Simulation summary

Crystal, Space group, Case, Method, Remark, Result
FeCoPt, Imm2, "(100) surface, 6.6 Å film", PBEsol, -, DOS within ~0.2 eV of EF 1.066 states/eV per atom; spin polarisation of the electronic states near the Fermi level -54.80 %; highest spin moment of any atom 2.983 μB
hexagonal close-packed metallic rhodium, -, "(0001) face, film thickness 15.2 Å", PBE, -, DOS within ~0.2 eV of EF 1.760 states/eV per atom
BiPd, P63/mmc, "(10-10) surface, 11.1 Å film", PW91, doubtful, DOS within ~0.2 eV of EF 0.652 states/eV per atom
rock-salt ScS, Fm-3m, "(110) surface, 3.6 Å film", r²SCAN, -, DOS within ~0.2 eV of EF 0.920 states/eV per atom
TaNbC2 (tantalum niobium carbide), "P-6m2, No. 187", "(11-20) face, film thickness 4.5 Å", PBEsol, -, DOS within ~0.2 eV of EF 0.634 states/eV per atom
TaTiGe2Si2, "C2, No. 5", "(100) face, film thickness 4.3 Å", PBEsol, -, DOS within ~0.2 eV of EF 0.425 states/eV per atom
TaTiSi4 (tantalum titanium silicide), "F222, No. 22", "(110) face, film thickness 8.3 Å", PBEsol, -, DOS within ~0.2 eV of EF 0.548 states/eV per atom
WGeSi, "I4mm, No. 107", "(100) face, film thickness 4.9 Å", LDA, -, DOS within ~0.2 eV of EF 0.465 states/eV per atom
WN, -, "(11-20) film, about 7 Å thick, with Mo for the outermost W", LDA, -, DOS within ~0.2 eV of EF 0.572 states/eV per atom
Ru-Co compound RuCo6, "C2/m, No. 12", -, PBEsol, -, DOS within ~0.2 eV of EF 1.460 states/eV per atom; spin polarisation of the electronic states near the Fermi level -25.87 %; highest spin moment of any atom 1.554 μB
Sn2Si3C2Ge3, "R3m, No. 160", "(11-20) face, film thickness 7.4 Å", LDA, -, DOS within ~0.2 eV of EF 0.303 states/eV per atom
MnAs (manganese monoarsenide), "Pnma, No. 62", "(100) face, film thickness 8.1 Å", PBE, -, DOS within ~0.2 eV of EF 0.559 states/eV per atom; spin polarisation of the electronic states near the Fermi level -17.67 %; highest spin moment of any atom 3.457 μB
MoCoSi (molybdenum cobalt silicide), "F-43m, No. 216", "(110) face, film thickness 9.8 Å", PBE, doubtful, DOS within ~0.2 eV of EF 0.606 states/eV per atom
Ge2SiC, Pmn21, "(100) surface, 9.3 Å film", PBEsol, -, DOS within ~0.2 eV of EF 0.264 states/eV per atom
Heusler LuCu2In, Fm-3m, -, PBE, -, DOS within ~0.2 eV of EF 0.352 states/eV per atom; ⟨vF⟩ 7.006 10⁵ m/s
HfZrN2 (hafnium zirconium nitride), "P4/mmm, No. 123", "(110) face, film thickness 11.3 Å", PBE, -, DOS within ~0.2 eV of EF 0.317 states/eV per atom
AuTlSe2, I-4m2, "(100) surface, 3.7 Å film", PBEsol, "doubtful: the cells may differ in a second way, such as a distortion that only some of them made, so their differences needn't come from the stated change", DOS within ~0.2 eV of EF 1.233 states/eV per atom
PtNiSe2 (platinum nickel selenide), "R3m, No. 160", "atomically thin sheet, 1L nanosheet", LDA, -, DOS within ~0.2 eV of EF 0.648 states/eV per atom
AuAg, R-3m, -, SCAN, -, DOS within ~0.2 eV of EF 0.279 states/eV per atom; ⟨vF⟩ 13.65 10⁵ m/s
Bi, -, "(11-20) film, about 14 Å thick", r²SCAN, -, DOS within ~0.2 eV of EF 0.216 states/eV per atom
osbornite (titanium(III) nitride), -, "(001) face, film thickness 8.4 Å", r²SCAN, -, DOS within ~0.2 eV of EF 0.497 states/eV per atom
NiFe, -, "(101) film, about 10 Å thick", PBE, -, DOS within ~0.2 eV of EF 0.862 states/eV per atom; spin polarisation of the electronic states near the Fermi level -54.41 %; highest spin moment of any atom 2.719 μB
nickeline (NiAs), P63/mmc, -, r²SCAN+rVV10, -, DOS within ~0.2 eV of EF 0.477 states/eV per atom; ⟨vF⟩ 6.519 10⁵ m/s
Pd-Ag compound PdAg3, "I4/mmm, No. 139", "(100) face, film thickness 4.1 Å", revPBE, doubtful, DOS within ~0.2 eV of EF 0.436 states/eV per atom